| crystal | space group | system | method | remark | result |
|---|---|---|---|---|---|
| tetragonal zirconium ruthenium germanide Zr₂RuGe₂ | P4/mbm, tetragonal | - | BEEF-vdW | - | density of states within about 0.2 eV of the Fermi level 0.372 states/eV per atom |
| tetragonal Pd-Ga compound PdGa₆ | P4/mmm, tetragonal | - | WC | - | density of states within about 0.2 eV of the Fermi level 0.335 states/eV per atom |
| tetragonal titanium indium gallium nitride Ti₆InGaN₂ | P4/mmm, tetragonal | - | TPSS | doubtful: the average over energy may be far from the value at the Fermi level itself, and can even change the other way | density of states within about 0.2 eV of the Fermi level 0.948 states/eV per atom |
| tetragonal Ca-Pt-Au compound CaPt₂Au₄ | I4/mmm, tetragonal | under uniaxial strain of -2.4% in the [110] direction | PBEsol | - | density of states within about 0.2 eV of the Fermi level 0.391 states/eV per atom; energy relative to the unstrained cell 6.138 meV/atom; uniaxial stress, positive in tension -4.667 GPa |
| cubic barium lanthanum cobalt oxide Ba₂LaCoO₆ | Fm-3m, cubic | +2% (001) biaxial strain | GAM | doubtful: this method may have relaxed the cell to another structure than the given one | density of states within about 0.2 eV of the Fermi level 0.517 states/eV per atom; spin polarisation near the Fermi level -92.06 %; energy relative to the unstrained cell 1.872 meV/atom; mean in-plane stress, positive in tension 1.600 GPa |
| rhombohedral KTlInTiCl₆ | R3, rhombohedral | under biaxial strain of +2% in the (11-20) plane, other dimensions fixed | PBEsol | - | density of states within about 0.2 eV of the Fermi level 0.739 states/eV per atom; spin polarisation near the Fermi level 100 %; largest spin moment on one atom 0.831 μB; energy relative to the unstrained cell 2.512 meV/atom; mean in-plane stress, positive in tension 0.644 GPa |
| orthorhombic V-Pd compound VPd₅ | Cmmm, orthorhombic | - | PBEsol | - | density of states within about 0.2 eV of the Fermi level 1.036 states/eV per atom; spin polarisation near the Fermi level 25.70 %; largest spin moment on one atom 0.554 μB |
| trigonal Pd-Ni compound Pd₂Ni | P-3m1, trigonal | - | r²SCAN | - | density of states within about 0.2 eV of the Fermi level 0.824 states/eV per atom; mean Fermi velocity 3.933 10⁵ m/s; spin polarisation near the Fermi level -69.48 %; largest spin moment on one atom 1.115 μB |
| trigonal Co-Ni-Ir compound Co₈NiIr | P3m1, trigonal | - | rMS-RPBEl | - | density of states within about 0.2 eV of the Fermi level 0.766 states/eV per atom; spin polarisation near the Fermi level -46.18 %; largest spin moment on one atom 1.824 μB |
| tetragonal Hg-Cu compound Hg₄Cu₃ | I4/mmm, tetragonal | - | LDA | - | density of states within about 0.2 eV of the Fermi level 0.283 states/eV per atom |
| monoclinic Y₄SnSbS₂ | P2/m, monoclinic | - | WC | - | density of states within about 0.2 eV of the Fermi level 0.346 states/eV per atom |
| tetragonal Ca-Zn-Ga compound CaZnGa₃ | I-4m2, tetragonal | - | OFR2 | - | density of states within about 0.2 eV of the Fermi level 0.199 states/eV per atom |
| cubic strontium uranium cobalt oxide Sr₂UCoO₆ | Fm-3m, cubic | - | PBEsol | doubtful | density of states within about 0.2 eV of the Fermi level 0.544 states/eV per atom; spin polarisation near the Fermi level -85.89 %; largest spin moment on one atom 2.363 μB |
| monoclinic Cu-Ta-W compound CuTa₂W₅ | Pm, monoclinic | - | HSE06 | - | density of states within about 0.2 eV of the Fermi level 0.442 states/eV per atom |
| CaAg6Pb2 | P4/mmm | - | r²SCAN | doubtful: the k-mesh, or the interpolation on it, may be too coarse | density of states within about 0.2 eV of the Fermi level 0.337 states/eV per atom |
| hexagonal palladium carbide Pd₃C | P6₃22, hexagonal | - | r²SCAN | - | density of states within about 0.2 eV of the Fermi level 0.392 states/eV per atom |
| orthorhombic Co-Pd-Pt compound Co₂Pd₂Pt₃ | Imm2, orthorhombic | - | PBEsol | - | density of states within about 0.2 eV of the Fermi level 1.088 states/eV per atom; spin polarisation near the Fermi level -38.37 %; largest spin moment on one atom 2.042 μB |
| Ga2B2N3P | P3m1 | - | rMGGAC | - | density of states within about 0.2 eV of the Fermi level 0.141 states/eV per atom |
| monoclinic iridium tin selenide IrSnSe₄ | P2/m, monoclinic | at the lattice parameters of IrSnS₄ | HSE06+D3(BJ) | - | density of states within about 0.2 eV of the Fermi level 0.213 states/eV per atom |
| WFeNi6 | P4/mmm | at 2.5 GPa | r²SCAN | - | density of states within about 0.2 eV of the Fermi level 0.882 states/eV per atom; spin polarisation near the Fermi level -6.81 %; largest spin moment on one atom 3.266 μB |
| YLu2Au3 | P4/mmm | - | PBEsol | - | density of states within about 0.2 eV of the Fermi level 0.511 states/eV per atom |
| tetragonal cobalt nickel germanide CoNi₃Ge₂ | P4mm, tetragonal | - | r²SCAN | - | density of states within about 0.2 eV of the Fermi level 0.626 states/eV per atom |
| hexagonal Y-Zn-Sn compound YZnSn | P6₃/mmc, hexagonal | under biaxial strain of +1% in the (0001) plane, other dimensions fixed | vdW-DF3-opt2 | - | density of states within about 0.2 eV of the Fermi level 0.514 states/eV per atom |
| C11b HfPd₂ | - | - | mBEEF | - | density of states within about 0.2 eV of the Fermi level 0.568 states/eV per atom; mean Fermi velocity 4.665 10⁵ m/s |